DFT results

Al2Mo3O12 in No. 60 by HSE06 hybrid DFT -> theoretical least direct gap 5.48 eV, density 3.39 g/cm³, energy above competing phases -56 meV/atom